Computed values

In5Al3P7Sb (space group Pm), N_P defect (site 7 of 7), 1 in every 14 substituted | DSH | calculated E_LUMO − E_HOMO: 0.192 eV
Ba5P4 (space group Cmce), Si_P defect (next to 1 P), 1 in every 16 substituted | DSH | calculated E_LUMO − E_HOMO: 0.794 eV | total spin moment m_s of the cell: 1 μB | largest on-site spin moment: 0.173 μB
InAl3P2Sb2 (space group Cmm2), S_Sb defect, 12.5% S-doped | DFT (LDA) | calculated E_LUMO − E_HOMO: 0.000 eV
SnHfGe2O7 (space group C2), Ga_Ge defect, 16.7% Ga-doped | GW (G0W0 from HSE06) | calculated E_LUMO − E_HOMO: 2.348 eV
SrWO4 (space group C2/c), Si_W defect, 1 in every 4 substituted | PBE0-1/3 | calculated E_LUMO − E_HOMO: 3.892 eV | total spin moment m_s of the cell: 2 μB | largest on-site spin moment: 0.704 μB
In2Ga3As4Sb (space group I-4m2), Sb_Ga (q = 0) defect (site 2 of 2), simulation box of 30 atoms | DFT (r2SCAN) | calculated E_LUMO − E_HOMO: 0.000 eV
ordered HgS0.5Te0.5 (space group I-42d), Se_S defect, 1 in every 8 substituted | HSE03 | calculated E_LUMO − E_HOMO: 0.000 eV
B20 RuSi, Br_Si defect, 1 in every 16 substituted | TASK | calculated E_LUMO − E_HOMO: 0.000 eV